Simulation summary

According to DFT-HSE06, a vacancy of O next to a vacancy of O in monoclinic HfO2 (P21/c) (charge -3, spin 1/2, on the O site with 4 Hf at a mean 2.20 Å and the O site with 4 Hf at a mean 2.20 Å, about Ci symmetry, nucleus: Hf with 6 O at 2.07 to 2.28 Å, with the most spin, mean of 2 alike) (remark: hardly checked against measurements for such a metal; the orbital term is left out, and may be large; the isotropic part lacks core polarization) has a principal component of A(¹⁷⁷Hf) with the smallest absolute value of -6.61 MHz, a principal component of A(¹⁷⁷Hf) with the second-largest magnitude of -9.38 MHz and a ¹⁷⁷Hf HFC principal value Aii (greatest in magnitude) of -18.9 MHz.